compound; system; theory; remark; zinc-67 quadrupolar coupling C_Q [MHz]; quadrupole asymmetry parameter η
amorphous InGaZnO4 (cooled at 270 K/ps); "Zn atom (bonded to 5 O; to 4 O without the defect; 2.57 Å from the defect) at interstitial H (charge +1; as a hydroxyl; nearest metals Ga at 2.3 Å, Zn at 2.5 Å, Zn at 2.6 Å, Ga at 2.6 Å and Zn at 2.8 Å)"; r2SCAN; "such values missed their lab check; a learned potential made the glass; includes a lasting rearrangement of the glass"; -30.6; 0.24